We ran r2SCAN with HSE06 band edges on interstitial Mg in magnesite (MgCO3) (R-3c) (in the growth that favours it most) (remark: further charges may be stable) and found that its defect formation enthalpy with the Fermi energy at midgap is 5.34 eV.

When Co at the Cu position (Co<sub>Cu</sub>) in hexagonal Tb<sub>3</sub>CuSiSe<sub>7</sub> (P6<sub>3</sub>) is calculated with r2SCAN with HSE06 band edges (remark: 4f levels left out), the (+/0) defect level above the top of the valence band is 0.92 eV, the (+/0) defect level below the bottom of the conduction band is 1.43 eV, the (0/−) defect level above the top of the valence band is 2.35 eV and the (0/−) defect level below the bottom of the conduction band is 0.01 eV.

We ran HSE on Cl on O's site in ZnO2 (Pa-3) and found that its (+/0) defect level above the top of the valence band is 1.01 eV, its (+/0) defect level below the bottom of the conduction band is 3.46 eV, its (0/−) defect level above the top of the valence band is 1.52 eV and its (0/−) defect level below the bottom of the conduction band is 2.95 eV.

When the (111) surface of Co2ZrAl (Fm-3m) (ending in half a plane of Co over Al) is calculated with r²SCAN, the workfunction is 4.10 eV.